harmonic transition-state theory on optB88-vdW//rev-vdW-DF2 gives the reaction Ir(cod)(Cp)* → Ir(cyclo[CCH2CH2CHCHCH2CH2CH])(Cp)* + H* on Ir(211) precovered with 7.7 O per nm² (1.82 nm² cell, cod: 1,5-cyclooctadiene) (remark: the same calculation in rev-vdW-DF2 missed its lab check on clean surfaces' barriers; the barrier may be too high, as the path starts above the reactants' lowest state; the barrier may be too low, as DFT didn't follow the whole path; DFT didn't follow the whole path; may be too fast, as any rise to the separated fragments isn't counted) a log10(kf/s⁻¹) at 200 °C of -2.5, a log10(kf/s⁻¹) at 300 °C of 0.2 and a log10(kf/s⁻¹) at 400 °C of 2.0. r2SCAN+rVV10 gives a polar o-phase (Pca21) HfO2 (010) film with 6 layers of metal ions and vacuum on both sides (polar axis c, 2×1 cell, bare, doped with 1 Al for Hf and 1 interstitial H per 53 Å² cell, dopants in the outermost cation layer at the face with the higher vacuum level before doping) (remark: not checked against measurements; the k-mesh can miss a band edge) an IE at the face with the higher vacuum level in the undoped film of 7.19 eV, an IE at the face with the lower vacuum level in the undoped film of 8.12 eV, a χ at the face whose vacuum level was higher before doping of 2.81 eV, an EA at the face with the lower vacuum level prior to doping of 3.73 eV and a calculated band-gap energy (counting any surface states) of 4.39 eV. HSE06 ΔSCF on r2SCAN+rVV10 geometries gives a C atom (bonded to 3 H and Al; one of 2 alike) of intact adsorbed AlHMe2 on low-cristobalite SiO2 (101) facet carrying trimethylsilyloxy groups at 2.4/nm² and OH at 2.4/nm² (areal coverage of 0.61 per square nanometer) (remark: its lab check passed, but had no case like this; one of several forms of this termination) a C 1s core ionization energy (relative to the vacuum level of the surface with no adsorbate, calibrated using one experimental peak) of 287.84 eV. ωB97X-D3(BJ) predicts that the homogeneous gas reaction in which Sn(CH3)4 and GeH4 swap ligands to yield SnH(CH3)3 and GeH3CH3 has a molar reaction entropy ΔrS at T = 298 K and p = 1 bar of 20.3 J/(mol K) and a zero-point energy correction to the reaction enthalpy of 2.5 kJ/mol. r2SCAN+rVV10 on rescaled r2SCAN geometries predicts that B migration by the interstitial mechanism in Ti2AlN [P63/mmc] (remark: not checked against measurements) has an Em in the (001) plane (w/o ZPE) of 1.19 eV and an energy barrier to diffusion parallel to the (001) plane with zero-point vibrational energy from r2SCAN of 1.18 eV. HSE predicts that the In-In pair (In_{Sn}–In_{Sn}) in tetragonal rutile tin dioxide (charge -1, spin 1/2, about Cs symmetry, nucleus: Sn with 6 O at 2.03 to 2.07 Å, 4.68 Å from the atom with the most spin) (remark: the isotropic part lacks core polarization) has an isotropic ¹¹⁹Sn hyperfine coupling constant A_iso of 16.1 MHz and an A_dip(¹¹⁹Sn) (A∥ = A_iso + 2A_dip) of 0.43 MHz. HSE06 on r2SCAN geometries predicts that an In atom (bonded to 5 O; to 6 O without the defect; 2.62 Å from the defect) at an O vacancy holding one H (charge +1; as H on metal; the missing O was bonded to 1 In and 2 Ga; nearest metals Ga at 1.8 Å, Ga at 2.0 Å, In at 2.6 Å, In at 3.3 Å and In at 3.3 Å) in amorphous In-Ga oxide (In:Ga = 2:1) (remark: such values missed their lab check, which had only other elements; a learned potential made the glass) has a ¹¹⁵In nuclear quadrupole coupling constant (C_Q) of 174 MHz. RPBE predicts that an isolated nickel adatom on the (0001) surface of cobalt subjected to 1.5% tensile biaxial strain has a d(ad–Co), shortest, most stable site of 2.32 angstrom, a vertical adatom height in the most favourable adsorption site, referenced to the clean surface's outermost atom of 1.76 angstrom, an atoms-in-molecules (AIM) charge at the lowest-energy site of -0.06 e, an adatom spin moment magnitude (Hirshfeld) at the preferred adsorption site of 0.96 μB and a hcp-hollow energy minus fcc-hollow energy of -0.115 eV. r²SCAN gives a freestanding nanowire (growth direction [111], diameter 0.61 nm) of tantalum carbide [Fm-3m] (wire stoichiometry Ta10C10, 20 atoms in the 1D unit cell) a fractional coordination loss 1 − ⟨Z⟩/Z_bulk of the ideal cut (neighbors within 2.68 Å) of 37 % and a proportion of under-coordinated atoms in the unrelaxed, as-cut geometry of 80 %. HSE gives C substituting for O, with H added, near the a-HfO2/a-InGaZnO4 interface (6.7 Å from interface 1 on the amorphous InGaZnO4 side) (remark: one site in one model; the passivant doesn't stay bonded at the defect; this method missed its lab check) a C-13 Fermi contact hyperfine constant A_iso of the most spin-polarized atom, charge state +2 of 49.1 MHz. LDA predicts that polar orthorhombic (Pca21) HfO2 with Be on 3.12% of the cation sites and compensating vacancies on 1.56% of the O sites (clamped to the polar phase's (111) plane at +2% biaxial strain, in its own lowest orientation, one quasi-random Hf31BeO63 cell) (remark: not checked against measurements) has a short lattice constant of the pseudocubic cell of 5.014 angstrom, a pseudocubic lattice parameter bpc, with apc ≤ bpc ≤ cpc of 5.034 angstrom and a length of the longest pseudocubic cell edge of 5.226 angstrom. ωB97M-V/SMD//B3LYP-D4 with no outer waters and a literature proton hydration energy predicts that aqueous [Ce(C10H12N2O8)(H2O)2] + e⁻ = [Ce(C10H12N2O8)(H2O)2]⁻ (ligand, in any protonation state: ethylenediaminetetraacetate) (remark: this method missed its lab check; the method's mean absolute error on like measurements is 0.49 V) has a standard electrode potential vs SHE of 1.20 V. DD-RSH-CAM predicts that an As-for-Al substitution in ordered Ga0.25Al0.75P [P-43m] (ordered alloy) has a luminescence band width at 300 K for capture of an electron by the defect with charge +2 of 0.28 eV. HISS predicts that interstitial H near the interface of Al2O3 on In-terminated InAs(001) (7.1 Å into the InAs from interface 1, the upper cation-terminated (001) face of InAs against Al2O3, bonded to 1 As at charge +1, bonded to 1 In at charge -1, Fermi level at the VBM of InAs, against H2 molecules) (remark: one site in one model; its depth differs with its charge; not checked against measurements) has a formation energy, charge state -1 of 2.51 eV. r2SCAN on HSE06 geometries gives Nb on Al's site in α-Al2O3 [R-3c] (charge 0, spin 1, about C3 symmetry, nucleus: O with 3 Al at 1.82 to 1.97 Å and 1 Nb at 2.04 Å, 2.04 Å from the atom with the most spin, mean of 3 alike) a ¹⁷O nuclear quadrupole coupling e²Qq/h of 1.92 MHz and a N↑ − N↓ in the atom's Voronoi cell of 0.087 electrons. rev-vdW-DF2 gives CH3CH2CH2C* → CH3CH2CHC* + H*, Al/Cu-terminated η2-CuAl(001), axes b < c < a (remark: this method missed its lab check) an activation energy from the adsorbed reactant of 1.12 eV. RPBE on r2SCAN geometries predicts that Hf migration by the vacancy mechanism in RuAl [Pm-3m] (starting from Hf on Ru's site and a vacancy of Ru, whose lowest pair has Hf moved to Al's site, rich limits set by the pure elements or spontaneous vacancies, ignoring other compounds) (remark: the same calculation in r2SCAN missed its lab check; an upper bound; diffusion in real samples may be far faster) has an activation energy for diffusion including vacancy formation in the ruthenium-rich limit of 3.64 eV and an activation energy for diffusion including vacancy formation in the aluminum-rich limit of 2.37 eV. RPBE on r2SCAN+rVV10 geometries gives (001)-oriented polar orthorhombic HfO2 (space group Pca2_1) between short-circuited (111)-oriented rhodium electrodes (thickness 8 cation planes, fcc-Rh strained in plane to the ferroelectric, atomically sharp interfaces, monodomain, polarization with respect to the cubic fluorite phase) (remark: the same calculation in r2SCAN+rVV10 missed its lab check; the electrode is strained by up to 5.8%; includes any change in the interface's bonding) an n-type SBH difference between polarization states (away from minus toward the electrode) of -0.68 eV. HSE predicts that a Fe-for-Ge substitution in tetragonal germania (charge 0, spin 1, about D2h symmetry, nucleus: O with 3 Ge at 1.87 to 1.93 Å, 4.31 Å from the atom with the most spin, mean of 2 alike) has a ¹⁷O A-tensor eigenvalue of smallest magnitude of -0.16 MHz, an oxygen-17 hyperfine interaction tensor eigenvalue with the middle absolute value of -0.19 MHz, a largest-magnitude principal value of the ¹⁷O hyperfine tensor of 1.01 MHz and an A_iso^core(¹⁷O) of -0.36 MHz. HSE gives Mg on Hf's site next to Ti on Hf's site in monoclinic HfO2 [P21/c] (in its lowest form at each charge) (remark: not checked against measurements) a lowest eigenvalue of the elastic dipole tensor in charge state 0 (positive for lattice expansion) of -13.1 eV, a P2 (q = 0), elastic dipole tensor eigenvalue with P1 ≤ P2 ≤ P3 (positive for expansion) of -7.5 eV and a highest principal component of the elastic dipole tensor, P_max (charge state 0, positive for expansion of the host) of -3.0 eV. r²SCAN predicts that an O atom (bonded to 2 Ga and 1 Zn; to 2 Ga without the defect; 3.54 Å from the defect) at interstitial H (charge -1; as a hydroxyl; nearest metals Ga at 2.3 Å, Ga at 2.5 Å, Ga at 2.5 Å, Ga at 2.9 Å and In at 3.3 Å) in amorphous In-Ga-Zn oxide (In:Ga:Zn = 1:4:1) (remark: such values missed their lab check; a learned potential made the glass; metals trap two of the electrons, and in HSE06 such forms are almost never as stable as charge +1; includes a lasting rearrangement of the glass) has a C_Q(¹⁷O) of 5.19 MHz and an EFG tensor asymmetry of 0.54. r²SCAN gives an H atom (neighbours Zn at 1.64 Å (which has 3 O), Zn at 1.79 Å (3 O); nearest O at 2.49 and 2.67 Å) at an O vacancy holding one H (charge +1; as H on metal; the missing O was bonded to 5 Zn; nearest metals Zn at 1.9 Å, Zn at 2.3 Å, Zn at 2.3 Å, Zn at 2.4 Å and Zn at 2.7 Å) in amorphous Ga-Zn-O with Ga:Zn = 1:5 (remark: such values missed their lab check, which had only other elements; a learned potential made the glass) a ²H NMR quadrupolar coupling parameter C_Q of 0.051 MHz and an EFG tensor asymmetry of 0.53. ωB97M(2) with measured sublimation enthalpies and rev-vdW-DF2's formation energy of the solid predicts that the reaction 5 Ti(N(CH3)2)2Cl2(g) + 3 SiCl4(g) + 6 H2(g) → Ti5Si3(s) + 10 CH3NCH2(g) + 22 HCl(g) (remark: the same calculation in ωB97M-V missed its lab check) has a ΔrH(298 K) of 30.06 eV. RPBE on rescaled PBEsol geometries gives the [010]-oriented step edge on the (100) face of nickel [Fm-3m] (no reconstruction, monolayer-high, from the (501) vicinal surface with 8.7 Å wide terraces) (remark: the same calculation in r2SCAN+rVV10 missed its lab check) a formation energy per step-edge period of 315 meV and a formation energy per unit length of step edge of 88.5 meV/Å.